Formula & System & Theory & Calculated energy band gap [eV] \\
\hline
RbCrVCl$_{6}$ & slab model of the (11$\bar{2}$0) surface, thickness ~9 Å, I replacing the outermost Cl atoms & HSE12s & 1.35 \\